| formula | symmetry | system | functional | remark | workfunction [eV] |
|---|---|---|---|---|---|
| InGaBi2 | C2/m | (110) surface, 4.3 Å film | DFT-PBEsol | doubtful | 4.0 |
| Rh$_5$In$_6$ | Immm | (0 0 1)-oriented surface, thickness t = 20.3 Å | DFT-HSE06 | - | 4.4 |
| Li$_4$BaBi$_2$ | R$\bar{3}$m | (10$\bar{1}$0)-oriented surface, thickness t = 4.2 Å | DFT-PBEsol | doubtful: the cells may differ in a second way, such as a distortion that only some of them made, so their differences needn't come from the stated change | 2.6 |
| ScTiSi | P4/nmm | (0 0 1)-oriented surface, thickness t = 14.3 Å | WC | - | 3.2 |
| Ti$_4$Mo | P2$_1$/m | (1 0 0)-oriented surface, thickness t = 8.9 Å | HISS | - | 3.9 |
| Mn$_2$Co$_4$Ga$_2$C | - | thin (101)-oriented layer, thickness ≈ 8 Å, indices referred to the ordered cell, Fe substituted for the outermost Co | DFT-PBEsol | - | 4.9 |
| La$_2$WMoC$_3$ | Cm | (0 1 0)-oriented surface, thickness t = 8.5 Å | HISS | - | 2.7 |
| CoNiZn$_2$ | Fm$\bar{3}$m | (1 1 0)-oriented surface, thickness t = 8.0 Å | DFT-PBEsol | - | 4.7 |
| ordered Hf$_{0.5}$Zr$_{0.5}$Zn$_2$ | Immm | (1 0 0)-oriented surface, thickness t = 8.5 Å | DFT (LDA) | - | 4.6 |
| ordered Ta$_{0.25}$Nb$_{0.75}$O$_2$ | Immm | (0 0 1)-oriented surface, thickness t = 10.5 Å | DFT-HSE06 | - | 3.7 |
| MgYPt2Si2 | P-3m1 | (11-20) surface, 4.2 Å film | DFT-r2SCAN | - | 4.1 |
| AgSnBi | R$\bar{3}$m | (11$\bar{2}$0)-oriented surface, thickness t = 9.0 Å | DFT-PBEsol | - | 4.3 |
| Zr$_3$RhCo$_2$Ga$_3$ | P$\bar{6}$2m | (10$\bar{1}$0)-oriented surface, thickness t = 12.0 Å | DFT-r2SCAN | - | 4.0 |
| Fe7Co | I4/mmm | (100) surface, 4.0 Å film | DFT-HSE06 | doubtful: the run may have ended in a false, metastable or unconverged electronic or spin state | 4.7 |
| Sc$_4$SbTe$_3$ | I4/mmm | (1 0 0)-oriented surface, thickness t = 11.6 Å | r2SCAN+SOC | - | 3.5 |
| TaVSi | P4/nmm | (1 0 0)-oriented surface, thickness t = 8.8 Å | DFT-PBEsol | - | 4.4 |